The (001) surface of huanzalaite (WMgO₄) (7.4 Å thick film) was studied in LAK, where its EA equals 4.1 eV.
Within HSE12, the (110) surface of Cd2ZnSe3 in Cmc21 (4.1 Å film) is found to have an EA of 3.2 eV.
SnPbO₃(110) in C2/m, #12 (12.7 Å thick film) was studied in WC, where its EA equals 3.3 eV.
Within GGA-PBEsol, CdBeO₂(110) in I4̄2d, #122 (4.9 Å thick film) is found to have an EA of 4.0 eV.